Computed values

Compound	Symmetry	Theory	Theoretical band gap [eV]
InGaAl2Sb4	I-4	HSE06	1.27